compound & symmetry & case & method & remark & result \\
\hline
IrRhNi2 & I-4m2 & Pd substituting for Rh, 1 in 9 & r2SCAN & - & a-axis lattice constant 3.625 Å; cell length c 7.474 Å; avg. dopant–NN distance (12 neighbors) 2.606 Å; relative change in mean atomic volume 0.270 % \\
K2MnSe2 & Ibam & Zn substituting for Mn, 1 in 6 & r2SCAN & not the ground state & a-axis lattice constant 7.061 Å; b-axis lattice constant 13.23 Å; cell length c 6.497 Å; avg. dopant–NN distance (4 neighbors) 2.505 Å; relative change in mean atomic volume -0.821 % \\
SrReF₆ & #148 & Nb_Re defect, 1 in 4 & PBEsol & - & a-axis lattice constant 6.085 Å; cell length c 15.10 Å; avg. dopant–NN distance (6 neighbors) 1.969 Å; relative change in mean atomic volume 1.060 % \\
CoAl₂ & #225 & - & r2SCAN & - & a-axis lattice constant 5.607 Å; volumetric mass density 4.253 g/cm3; average distance from each atom to its closest neighbor 2.428 Å; mean interatomic distance between aluminum and its 4 nearest neighbouring atoms 2.428 Å \\
TaNb₂ & #65 & - & r2SCAN & - & a-axis lattice constant 4.674 Å; b-axis lattice constant 14.01 Å; cell length c 3.306 Å \\
WTiMo₂S₈ & #25 & Sc_Mo defect (site 2 of 2), 1 in 4 & r2SCAN+D3(BJ) & - & a-axis lattice constant 3.256 Å; b-axis lattice constant 12.15 Å; cell length c 5.633 Å; avg. dopant–NN distance (6 neighbors) 2.500 Å; relative change in mean atomic volume 2.730 % \\
LaAuAgGe2 & I-4m2 & Ni substituting for Au, 11.1% Ni & r2SCAN & - & a-axis lattice constant 4.391 Å; cell length c 10.71 Å; avg. dopant–NN distance (4 neighbors) 2.438 Å; relative change in mean atomic volume -0.937 % \\
ScRh₂Ni & #123 & Ir_Rh defect, 1 in 16 & r2SCAN & - & a-axis lattice constant 3.908 Å; cell length c 3.675 Å; avg. dopant–NN distance (12 neighbors) 2.707 Å; relative change in mean atomic volume 0.073 % \\
Sc₃Ti₂N₄ & #12 & - & r2SCAN & - & a-axis lattice constant 5.367 Å; b-axis lattice constant 3.099 Å; cell length c 12.90 Å; volumetric mass density 4.478 g/cm3; average distance from each atom to its closest neighbor 2.163 Å; mean interatomic distance between titanium and its 6 nearest neighbouring atoms 2.155 Å \\
Ca₂Al₂O₅ & #69 & In_Al defect (4-fold site), 1 in 8 & r2SCAN & - & a-axis lattice constant 7.462 Å; b-axis lattice constant 7.560 Å; cell length c 14.79 Å; avg. dopant–NN distance (4 neighbors) 2.042 Å; relative change in mean atomic volume 1.912 % \\
TiTaNiAl5 & P4/mmm & - & r2SCAN & - & a-axis lattice constant 3.793 Å; cell length c 8.409 Å \\
Sr2AgGe2 & C2/m & - & PBEsol & - & a-axis lattice constant 11.13 Å; b-axis lattice constant 4.629 Å; cell length c 11.25 Å \\
TiNbGe & #129 & - & r2SCAN & - & a-axis lattice constant 3.649 Å; cell length c 7.364 Å; volumetric mass density 7.229 g/cm3; average distance from each atom to its closest neighbor 2.647 Å; shortest interatomic distance d_min 2.580 Å \\
Sr₆MgAg & - & thin (100)-oriented layer, about 9 Å thick ({110} on the underlying tetragonal axes) & PBEsol & - & a-axis lattice constant 5.711 Å; b-axis lattice constant 20.39 Å; average distance from each atom to its closest neighbor 3.550 Å; thickness d from the bottommost to the topmost atom 5.873 Å \\
TbRh₃B₂ & #191 & - & PBEsol & - & a-axis lattice constant 5.365 Å; cell length c 3.088 Å \\
ordered Ge₀.₅Si₆.₅C & #8 & P_Si defect (site 1 of 10), 1 in 26 & r2SCAN & - & a-axis lattice constant 12.76 Å; b-axis lattice constant 7.328 Å; cell length c 6.348 Å; avg. dopant–NN distance 1.991 Å; relative change in mean atomic volume -0.352 % \\
La5Y3Sb8 & R-3m & - & r2SCAN & - & a-axis lattice constant 9.101 Å; cell length c 22.27 Å \\
In₇P₆Sb & #1 & Se_P defect (site 4 of 6), 1 in 12 & r2SCAN & - & a-axis lattice constant 4.278 Å; b-axis lattice constant 7.377 Å; cell length c 12.80 Å; avg. dopant–NN distance (4 neighbors) 2.742 Å; relative change in mean atomic volume 2.067 % \\
Ti₂VAu & #123 & Pt_Au defect, 1 in 8 & r2SCAN & - & a-axis lattice constant 3.162 Å; cell length c 6.289 Å; avg. dopant–NN distance (14 neighbors) 2.935 Å; relative change in mean atomic volume -0.585 % \\
Ir₅Co₃ & #65 & - & r2SCAN & - & a-axis lattice constant 7.424 Å; b-axis lattice constant 7.573 Å; cell length c 3.744 Å \\
CsK₂InCl₆ & #146 & Ba_K defect (site 2 of 2), 1 in 6 & HSE06 & - & a-axis lattice constant 7.846 Å; cell length c 20.38 Å; avg. dopant–NN distance (6 neighbors) 3.105 Å; relative change in mean atomic volume 2.665 % \\
Ca2Cu4ZnGe3 & P-4m2 & - & r2SCAN & - & a-axis lattice constant 4.124 Å; cell length c 10.04 Å \\
ordered GeS₀.₂₅Se₀.₇₅ & - & 2D slab & PBEsol & - & a-axis lattice constant 7.806 Å; b-axis lattice constant 8.116 Å; thickness d from the bottommost to the topmost atom 2.636 Å \\
ordered W₀.₅Mo₁.₅CuAl₅ & #65 & Mn_Mo defect (next to 12 Al), 1 in 6 & r2SCAN & - & a-axis lattice constant 7.524 Å; b-axis lattice constant 16.34 Å; cell length c 3.756 Å; avg. dopant–NN distance (12 neighbors) 2.762 Å; relative change in mean atomic volume -0.387 % \\